Calculated properties

formula; symmetry; case; theory; remark; result
Cs4CaF5; I4/m; neutral Cs monovacancy (VCs), 30-atom simulation cell, with respect to the elemental phases; hybrid DFT (HSE06); doubtful: it includes the strain energy of another functional's geometry; formation enthalpy 0.15 eV
MoNi2Si3; Pmc2_1; Fe substituting for Mo (FeMo), substitution level 1/4; DFT (LDA); doubtful: it includes the strain energy of another functional's geometry; substitution energy 0.56 eV
Rh4Pd; -; (001) film, about 14 Å thick ({110} on the underlying cubic axes), with Ir for the outermost Rh; HISS; -; electronic density of states near the Fermi level (within about 0.2 eV) 0.876 states/eV per atom
Rb2KNaPb4Sb4; Cm; -; DFT (r2SCAN); -; "longitudinal wave velocity of the polycrystalline aggregate 2.506 km s⁻¹; vt (polycrystal) 1.421 km s⁻¹; Debye temperature from elastic constants 139.5 K"
indium monotelluride-II; -; As substituting for In (AsIn), dopant: As, 12.5%; WC; -; electronic density of states near the Fermi level (within about 0.4 eV) 0.443 states/eV per atom
W3MoS8; Pm; freestanding sheet, 1 ML; r²SCAN+D3(BJ); -; ionisation energy 5.96 eV
BaLa2O2; I4/mmm; (101) facet, 4.1 Å thick layer; WC; -; electronic density of states near the Fermi level (within about 0.2 eV) 0.641 states/eV per atom
La2PTe; R3m; neutral Te-on-P antisite, 28-atom cell; DFT (r2SCAN); -; "avg. 1NN radial relaxation around the defect (+ outward, − inward) 0.171 Å; largest host-atom relaxation distance 0.184 Å"
VNiGa; P-6m2; (11-20) surface, 10.1 Å film; DFT (r2SCAN); -; electronic density of states near the Fermi level (within about 0.2 eV) 1.070 states/eV per atom
Li6S2Se; I4/mmm; (101) facet, 4.0 Å thick layer; DFT (LDA); doubtful: it includes the strain energy of another functional's geometry; surface energy σ 0.53 J m⁻²
WMoGe4; Cmmm; neutral W monovacancy (VW), 36-atom simulation cell, with respect to the elemental phases; BLYP; doubtful: it includes the strain energy of another functional's geometry; formation enthalpy 0.29 eV
Fe4Pt5; I4/mmm; -; r²SCAN+rVV10; doubtful: it includes the strain energy of another functional's geometry; formation energy -0.24 eV per atom